First-principles data

Crystal  Space group  System  Theory  Total-energy difference E − E_P63/m [meV per atom]
scandium(III) iodide  P6₃/m, no. 176  starting from the P63 structure  LDA  0.02